formula & symmetry & method & result \\
\hline
trigonal Gd2H2I3Cl & P3m1, trigonal & r2SCAN+rVV10 & density-of-states mass of conduction electrons 26 m₀; effective density of states at the conduction band edge at 300 K 3.3e+21 cm⁻³; separation between the lowest conduction band and the next one of the same spin 0.01 eV; hole effective mass 1.6 m₀; hole density-of-states effective mass 3.6 m₀; effective density of states in the valence band at 300 K 1.7e+20 cm⁻³ \\
triclinic C8H12N2O3 & P-1, triclinic & r2SCAN+rVV10 & density-of-states mass of conduction electrons 8.3 m₀; effective density of states at the conduction band edge at 300 K 6e+20 cm⁻³; CB1–CB2 separation 0.08 eV; hole effective mass 8.4 m₀; hole density-of-states effective mass 9.4 m₀; effective density of states in the valence band at 300 K 7.2e+20 cm⁻³ \\
rhombohedral BaB2H6 & R3m, rhombohedral & r2SCAN+rVV10 & density-of-states mass of conduction electrons 4.3 m₀; effective density of states at the conduction band edge at 300 K 2.2e+20 cm⁻³; CB1–CB2 separation 1.10 eV; hole effective mass 1.5 m₀; hole density-of-states effective mass 3.6 m₀; effective density of states in the valence band at 300 K 1.7e+20 cm⁻³ \\
cubic VNaCs2Br6 & Fm-3m, cubic & r2SCAN+U+rVV10 & density-of-states mass of conduction electrons 3.8 m₀; effective density of states at the conduction band edge at 300 K 1.9e+20 cm⁻³; separation between the lowest conduction band and the next one of the same spin 1.10 eV; opposite-spin CB edge relative to the overall CB minimum 1.22 eV; hole effective mass 5.0 m₀; hole density-of-states effective mass 5.3 m₀ \\
orthorhombic AlMg14CuO16 & Pmmm, orthorhombic & r2SCAN & density-of-states mass of conduction electrons 0.38 m₀; effective density of states at the conduction band edge at 300 K 5.9e+18 cm⁻³; CB1–CB2 separation 2.29 eV; hole effective mass 4.2 m₀; hole density-of-states effective mass 7.7 m₀; effective density of states in the valence band at 300 K 5.4e+20 cm⁻³ \\
MgFeV(P2O7)2 & P1 & r2SCAN+U & density-of-states mass of conduction electrons 21 m₀; effective density of states at the conduction band edge at 300 K 2.4e+21 cm⁻³; separation between the lowest conduction band and the next one of the same spin 0.03 eV; opposite-spin CB edge relative to the overall CB minimum 1.93 eV; hole effective mass 20 m₀; hole density-of-states effective mass 9.0 m₀ \\
monoclinic C15H14O3 & Pc, monoclinic & r2SCAN+rVV10 & density-of-states mass of conduction electrons 20 m₀; effective density of states at the conduction band edge at 300 K 2.2e+21 cm⁻³; CB1–CB2 separation 0.00 eV; hole effective mass 13 m₀; hole density-of-states effective mass 7.9 m₀; effective density of states in the valence band at 300 K 5.6e+20 cm⁻³ \\
orthorhombic KCrPO4F & Pna2_1, orthorhombic & r2SCAN+U & density-of-states mass of conduction electrons 3.5 m₀; effective density of states at the conduction band edge at 300 K 1.6e+20 cm⁻³; separation between the lowest conduction band and the next one of the same spin 0.00 eV; opposite-spin CB edge relative to the overall CB minimum 1.05 eV; hole effective mass 11 m₀; hole density-of-states effective mass 8.3 m₀ \\
triclinic OsLi8O6 & P-1, triclinic & r2SCAN & density-of-states mass of conduction electrons 16 m₀; effective density of states at the conduction band edge at 300 K 1.6e+21 cm⁻³; separation between the lowest conduction band and the next one of the same spin 0.07 eV; hole effective mass 14 m₀; hole density-of-states effective mass 13 m₀; effective density of states in the valence band at 300 K 1.2e+21 cm⁻³ \\
orthorhombic GeRuSe & Pmn2_1, orthorhombic & r2SCAN & density-of-states mass of conduction electrons 1.6 m₀; effective density of states at the conduction band edge at 300 K 5.3e+19 cm⁻³; CB1–CB2 separation 0.23 eV; hole effective mass 1.3 m₀; hole density-of-states effective mass 3.7 m₀; effective density of states in the valence band at 300 K 1.8e+20 cm⁻³ \\
SrZn2Br6 & C2/c & r2SCAN+rVV10 & density-of-states mass of conduction electrons 0.39 m₀; effective density of states at the conduction band edge at 300 K 6.1e+18 cm⁻³; CB1–CB2 separation 0.93 eV; hole effective mass 3.6 m₀; hole density-of-states effective mass 7.6 m₀; effective density of states in the valence band at 300 K 5.3e+20 cm⁻³ \\
monoclinic NpIn2Br4F2 & C2/m, monoclinic & r2SCAN+rVV10 & density-of-states mass of conduction electrons 12 m₀; effective density of states at the conduction band edge at 300 K 1e+21 cm⁻³; separation between the lowest conduction band and the next one of the same spin 0.00 eV; opposite-spin CB edge relative to the overall CB minimum 0.46 eV; hole effective mass 1.4 m₀; hole density-of-states effective mass 1.4 m₀ \\
triclinic C28H28O2P2 & P-1, triclinic & r2SCAN+rVV10 & density-of-states mass of conduction electrons 7.7 m₀; effective density of states at the conduction band edge at 300 K 5.4e+20 cm⁻³; CB1–CB2 separation 0.04 eV; hole effective mass 7.7 m₀; hole density-of-states effective mass 7.5 m₀; effective density of states in the valence band at 300 K 5.2e+20 cm⁻³ \\
monoclinic Pd3NiNa3O8 & C2/m, monoclinic & r2SCAN+U & density-of-states mass of conduction electrons 2.0 m₀; effective density of states at the conduction band edge at 300 K 7.2e+19 cm⁻³; separation between the lowest conduction band and the next one of the same spin 0.03 eV; hole effective mass 3.1 m₀; hole density-of-states effective mass 4.7 m₀; effective density of states in the valence band at 300 K 2.5e+20 cm⁻³ \\
trigonal AlMnLiF6 & P-31c, trigonal & r2SCAN+U & density-of-states mass of conduction electrons 0.61 m₀; effective density of states at the conduction band edge at 300 K 1.2e+19 cm⁻³; separation between the lowest conduction band and the next one of the same spin 0.51 eV; VB1–VB2 splitting in the spin channel of the VBM 0.00 eV \\
CuTeF6 & P-1 & r2SCAN & density-of-states mass of conduction electrons 3.4 m₀; effective density of states at the conduction band edge at 300 K 1.6e+20 cm⁻³; separation between the lowest conduction band and the next one of the same spin 3.05 eV; hole effective mass 1.3 m₀; hole density-of-states effective mass 1.7 m₀; effective density of states in the valence band at 300 K 5.5e+19 cm⁻³ \\
triclinic C28H29NO5 & P1, triclinic & r2SCAN+rVV10 & density-of-states mass of conduction electrons 9.1 m₀; effective density of states at the conduction band edge at 300 K 6.9e+20 cm⁻³; CB1–CB2 separation 0.03 eV; hole effective mass 11 m₀; hole density-of-states effective mass 9.3 m₀; effective density of states in the valence band at 300 K 7.1e+20 cm⁻³ \\
CdP2 & Pna21 & r2SCAN & density-of-states mass of conduction electrons 1.5 m₀; effective density of states at the conduction band edge at 300 K 4.6e+19 cm⁻³; CB1–CB2 separation 0.00 eV; hole effective mass 0.64 m₀; hole density-of-states effective mass 1.1 m₀; effective density of states in the valence band at 300 K 2.8e+19 cm⁻³ \\
hexagonal Ta7DyO19 & P-6c2, hexagonal & r2SCAN & density-of-states mass of conduction electrons 8.0 m₀; effective density of states at the conduction band edge at 300 K 5.6e+20 cm⁻³; CB1–CB2 separation 0.00 eV; hole effective mass 8.7 m₀; hole density-of-states effective mass 11 m₀; effective density of states in the valence band at 300 K 9e+20 cm⁻³ \\
Na2CuHgCl6 & P1 & r2SCAN+rVV10 & density-of-states mass of conduction electrons 12 m₀; effective density of states at the conduction band edge at 300 K 1.1e+21 cm⁻³; separation between the lowest conduction band and the next one of the same spin 1.50 eV; hole effective mass 9.1 m₀; hole density-of-states effective mass 9.0 m₀; effective density of states in the valence band at 300 K 6.8e+20 cm⁻³ \\
tetragonal CdTl2Se4 & I-4, tetragonal & r2SCAN+rVV10 & density-of-states mass of conduction electrons 0.079 m₀; effective density of states at the conduction band edge at 300 K 5.6e+17 cm⁻³; CB1–CB2 separation 1.36 eV; hole effective mass 0.60 m₀; hole density-of-states effective mass 1.3 m₀; effective density of states in the valence band at 300 K 3.7e+19 cm⁻³ \\
orthorhombic Sn2Ga2Ca2O9 & Pbcn, orthorhombic & r2SCAN & density-of-states mass of conduction electrons 0.35 m₀; effective density of states at the conduction band edge at 300 K 5.2e+18 cm⁻³; CB1–CB2 separation 0.79 eV; hole effective mass 4.1 m₀; hole density-of-states effective mass 4.1 m₀; effective density of states in the valence band at 300 K 2e+20 cm⁻³ \\
triclinic TiRbBr3 & P-1, triclinic & r2SCAN+U+rVV10 & density-of-states mass of conduction electrons 8.5 m₀; effective density of states at the conduction band edge at 300 K 6.2e+20 cm⁻³; separation between the lowest conduction band and the next one of the same spin 0.00 eV; hole effective mass 6.5 m₀; hole density-of-states effective mass 12 m₀; effective density of states in the valence band at 300 K 1e+21 cm⁻³ \\
monoclinic PuTlCsSe3 & P2_1/m, monoclinic & r2SCAN+rVV10 & density-of-states mass of conduction electrons 13 m₀; effective density of states at the conduction band edge at 300 K 1.1e+21 cm⁻³; separation between the lowest conduction band and the next one of the same spin 0.00 eV; hole effective mass 3.9 m₀; hole density-of-states effective mass 2.4 m₀; effective density of states in the valence band at 300 K 9.3e+19 cm⁻³ \\
triclinic Ti3BrCl7 & P1, triclinic & r2SCAN+U+rVV10 & density-of-states mass of conduction electrons 21 m₀; effective density of states at the conduction band edge at 300 K 2.4e+21 cm⁻³; separation between the lowest conduction band and the next one of the same spin 0.04 eV; hole effective mass 24 m₀; effective hole mass in the layer plane 16 m₀; hole density-of-states effective mass 15 m₀ \\
Li2DySbS4 & P2/m & r2SCAN & density-of-states mass of conduction electrons 1.2 m₀; effective density of states at the conduction band edge at 300 K 3.5e+19 cm⁻³; CB1–CB2 separation 0.13 eV; hole effective mass 0.38 m₀; hole density-of-states effective mass 0.48 m₀; effective density of states in the valence band at 300 K 8.4e+18 cm⁻³ \\
monoclinic ZrThN2Te & P2_1/m, monoclinic & r2SCAN & density-of-states mass of conduction electrons 1.9 m₀; effective density of states at the conduction band edge at 300 K 6.3e+19 cm⁻³; CB1–CB2 separation 0.00 eV; hole effective mass 0.55 m₀; hole density-of-states effective mass 0.85 m₀; effective density of states in the valence band at 300 K 2e+19 cm⁻³ \\
tetragonal AgB2O4 & I-42d, tetragonal & r2SCAN & density-of-states mass of conduction electrons 10 m₀; effective density of states at the conduction band edge at 300 K 8e+20 cm⁻³; separation between the lowest conduction band and the next one of the same spin 0.12 eV; opposite-spin CB edge relative to the overall CB minimum 0.02 eV; hole effective mass 4.7 m₀; hole density-of-states effective mass 3.8 m₀ \\
trigonal Pt3P2S8 & P-3m1, trigonal & r2SCAN+rVV10 & density-of-states mass of conduction electrons 1.2 m₀; effective density of states at the conduction band edge at 300 K 3.2e+19 cm⁻³; CB1–CB2 separation 0.54 eV; hole effective mass 2.7 m₀; hole density-of-states effective mass 5.5 m₀; effective density of states in the valence band at 300 K 3.2e+20 cm⁻³ \\
cubic double perovskite TaGaSr2O6 & - & r2SCAN & density-of-states mass of conduction electrons 3.6 m₀; effective density of states at the conduction band edge at 300 K 1.7e+20 cm⁻³; CB1–CB2 separation 0.00 eV; hole effective mass 1.9 m₀; hole density-of-states effective mass 5.4 m₀; effective density of states in the valence band at 300 K 3.1e+20 cm⁻³ \\
monoclinic UCs3Cl7 & Cm, monoclinic & r2SCAN+U & density-of-states mass of conduction electrons 12 m₀; effective density of states at the conduction band edge at 300 K 1e+21 cm⁻³; separation between the lowest conduction band and the next one of the same spin 0.22 eV; opposite-spin CB edge relative to the overall CB minimum 1.07 eV; hole density-of-states effective mass 15 m₀; effective density of states in the valence band at 300 K 1.4e+21 cm⁻³ \\
orthorhombic ScZnTlF6 & Imma, orthorhombic & r2SCAN & density-of-states mass of conduction electrons 2.3 m₀; effective density of states at the conduction band edge at 300 K 8.6e+19 cm⁻³; CB1–CB2 separation 0.78 eV; hole effective mass 4.0 m₀; hole density-of-states effective mass 9.6 m₀; effective density of states in the valence band at 300 K 7.5e+20 cm⁻³ \\